a-InGaZnO4 obtained at a quenching rate of 3 K ps⁻¹, In atom (bonded to 6 O at 2.12 to 2.28 Å), quenched, defect-free, sample ID 2; LAK on r²SCAN geometries (remark: such values missed their lab check, which had only other elements; a learned potential made the glass; the sign means little, as η is near 1); ¹¹⁵In quadrupolar coupling constant C_Q 135 MHz